1. monoclinic In3Au2Ca2 [C2/m]: r2SCAN meta-GGA shortest Au–In bond length 2.79 Å, shortest Ca–Au bond length 3.16 Å
2. K2TlGaI4 [P2/m]: r²SCAN+rVV10 shortest Ga–I bond length 3.36 Å, shortest K–I bond length 3.44 Å, shortest Tl–I bond length 3.46 Å